DFT results

crystal	space group	system	functional	remark	result
CaRuCoSi2	I-4m2, no. 119	-	HISS	-	DOS within ~0.4 eV of EF 0.337 states/eV per atom
NbSe2I2	C2/m	sheet, 1 layer	r2SCAN+D3(BJ)	-	EA 4.09 eV
PbPo	Fm-3m	(001) surface, 6.6 Å film	LAK	doubtful: it includes the strain energy of another functional's geometry	surface energy per unit area 0.12 J/m^2
Zr2TiNb3N6	P3m1	S substituting for N (site 3 of 6), 1 in 24	PET-MAD-S 1.6 (machine-learned potential)	-	energy of substitution 2.90 eV
PbClBr	Pnma	(110) surface, 5.9 Å film	BLYP	-	EA 3.08 eV
Pt3TeS5	Cm	-	r2SCAN+D3(BJ)	-	DOS within ~0.2 eV of EF 0.063 states/eV per atom
SrMg9Y2	C2/m, no. 12	Ca atom occupying a Mg lattice site (site 2 of 3), 1/27 substitution	DFT (PBEsol)	-	length of lattice vector a 10.59 Å; b 6.114 Å; cell length c 10.50 Å; average distance from the impurity site to the 6 nearest atoms 3.206 Å; change in cell volume per atom 1.603 %
TiSnSe4	P-1, no. 2	Hf atom occupying a Sn lattice site, 1/4 substitution	r2SCAN+D3(BJ)-ATM	doubtful: the cells may differ in a second way, such as a distortion that only some of them made, so their differences needn't come from the stated change	DOS within ~0.4 eV of EF 0.230 states/eV per atom